Calculated properties

* orthorhombic NaLa(CO3)2(110) slab (space group No. 26): r2SCAN+rVV10 IP 5.51 eV
* V$_{3}$Ti$_{2}$C$_{4}$ (space group C2/m, no. 12): DFT (r2SCAN) V d-band centre (occupied states only) -2.91 eV
* Ru$_{2}$BaO$_{6}$ (space group P$\bar{3}$1m, no. 162): DFT (r2SCAN) density 5.38 g/cc, energy above the convex hull of competing phases -36 meV per atom, E$_{coh}$ 5.17 eV/atom
* Al$_{2}$CoZr$_{6}$ (space group P$\bar{6}$2m, no. 189): DFT-PBEsol bulk modulus 113 GPa
* MgAs$_{2}$ (space group I4$_{1}$22, no. 98): the RPA on a reaction (on r2SCAN's orbitals, with some energies from r2SCAN) (remark: with the correction of another form of a product) energy required to release solid arsenic (RPA) -0.04 eV per As atom
* CdLiSb (space group P6$_{3}$mc, no. 186), (11$\bar{2}$0) surface: DFT (r2SCAN) surface energy per unit area 0.41 J m⁻²
* Pt$_{3}$Ta (space group P4/mmm, no. 123), non-spin-polarized: DFT (r2SCAN) density 20.37 g/cc, E$_{coh}$ 6.99 eV/atom, DOS(E$_{F}$) 0.289 per eV per atom
* Pd$_{7}$Ni (space group Fm$\bar{3}$m, no. 225): DFT (r2SCAN) density 11.48 g/cc
* MnBiCa$_{2}$O$_{6}$ (space group Cmc2$_{1}$, no. 36): hybrid DFT (HSE06) heat of formation -2.04 eV/atom
* Ga$_{8}$Pd$_{3}$Ca$_{3}$ (space group Immm, no. 71): DFT (r2SCAN) density 6.36 g/cc, energy above the convex hull of competing phases 15 meV per atom, E$_{coh}$ 3.60 eV/atom, DOS(E$_{F}$) 0.28 per eV per atom
* bixbyite vanadium(III) oxide: hybrid DFT (HSE06) heat of formation -2.78 eV/atom; vs measured: V2O3 (hexagonal, R-3c): formation enthalpy = -1218.8 kJ/mol (298 K)
* GaNb$_{4}$C$_{2}$ (space group Cmcm, no. 63): DFT (r2SCAN) density 7.91 g/cc, energy above the convex hull of competing phases 26 meV per atom, E$_{coh}$ 6.85 eV/atom, DOS(E$_{F}$) 0.42 per eV per atom
* dehydroxylated pyrophyllite (Al$_{2}$Si$_{4}$O$_{11}$) (space group P$\bar{1}$, no. 2): hybrid DFT (HSE06) calculated band gap 6.11 eV
* PtLaCa (space group Pnma, no. 62): DFT (r2SCAN) average volume per atom 27.9 A^3/atom
* AlFeTh (space group Imma, no. 74): DFT (r2SCAN) heat of formation -0.20 eV/atom
* Heusler MnCo$_{2}$Sb: DFT (r2SCAN) maximum local moment m$_{max}$ 3.60 μ_B, spontaneous magnetization 1.31 T, spin polarization ratio at the Fermi energy (absolute value) 100 %, energy by which FM order is favored over the best competing order 210 meV per magnetic atom